| formula | space group | system | method | energy per atom referenced to the Pa3̄ structure [meV/atom] |
|---|---|---|---|---|
| rutile hafnium oxide | No. 136 | started as Imma | PET-OMAD-S (machine-learned potential) | -94.80 |